{"compound": "AsGaInN", "space_group": "P3m1, trigonal", "system": "(11-20)-oriented surface, slab thickness = 7.4 Å", "method": "PET-OMat-S (machine-learned potential)", "surface energy γ [J/m^2]": -0.10}
{"compound": "ferrite (Fe)", "system": "(110)-oriented surface, slab thickness = 10.0 Å", "method": "EAM (force field)", "surface energy γ [J/m^2]": 1.65, "experiment": "Fe (α (bcc), Im-3m): mean surface energy = 2.2 J/m²"}
{"compound": "Pb3Sr2", "space_group": "P4/mbm, tetragonal", "system": "(100)-oriented surface, slab thickness = 16.9 Å", "method": "r2SCAN+D3(BJ)", "remark": "doubtful: it includes the strain energy of another functional's geometry", "surface energy γ [J/m^2]": 0.67}
{"compound": "SiC", "space_group": "P63/mmc", "system": "(10-10) surface, 7.5 Å film", "method": "PBEsol", "remark": "doubtful: it includes the strain energy of another functional's geometry", "surface energy γ [J/m^2]": 3.23, "experiment": "SiC (phase not stated): mean surface energy = 2.8 J/m² (ceramic)"}
{"compound": "layered perovskite O4Sr2V", "system": "(001)-oriented surface, slab thickness = 18.9 Å", "method": "AM05", "remark": "doubtful: it includes the strain energy of another functional's geometry", "surface energy γ [J/m^2]": 0.68}
{"compound": "HfSi4Ti", "space_group": "F222, orthorhombic", "system": "(110)-oriented surface, slab thickness = 8.5 Å", "method": "MACE-MPA-0 (machine-learned potential)", "surface energy γ [J/m^2]": 2.02}
{"compound": "AlGeNa3Se", "space_group": "Ima2, orthorhombic", "system": "(010)-oriented surface, slab thickness = 20.6 Å", "method": "PBEsol", "surface energy γ [J/m^2]": 0.27}
{"compound": "Ag3Ta", "space_group": "Pm-3m, cubic", "system": "(111)-oriented surface, slab thickness = 4.8 Å", "method": "EAM (force field)", "surface energy γ [J/m^2]": 0.85}